Simulation summary

Compound & Symmetry & Method & Result \\
\hline
monoclinic Fe$_{4}$BiAc$_{3}$O$_{12}$ & Pm & r2SCAN linear response, mean field & mean-field Néel temperature T_N from linear-response theory 945 K \\
triclinic Mo$_{2}$Cl$_{9}$ & P1 & r2SCAN+U+rVV10 & D$_{calc}$ 3.04 g cm⁻³; decomposition energy (negative if stable) 34 meV atom⁻¹ \\
monoclinic CuKF$_{5}$ & P2$_{1}$ & r²SCAN & magnetic moment per atom 0.00 μB/atom \\
Ir3O7 & Immm & r²SCAN & D$_{calc}$ 9.57 g cm⁻³; decomposition energy (negative if stable) 97 meV atom⁻¹; E$_{coh}$ per atom 4.89 eV per atom; density of states at the Fermi level 0.33 per eV per atom \\